Simulation summary

HSE06 on r2SCAN geometries gives an O atom (bonded to 2 Ga and 1 Zn; 2.93 Å from the defect) at interstitial H (charge -1; as H on metal; nearest metals Ga at 1.6 Å, Zn at 3.1 Å, Zn at 3.2 Å, Ga at 3.2 Å and Zn at 3.3 Å) in low-density amorphous InGaZnO4 (5.24 g/cm³) (remark: such values missed their lab check; a learned potential made the glass; usually not the lowest form at this charge) an electric quadrupole coupling constant C_Q of the O-17 nucleus of 4.23 MHz.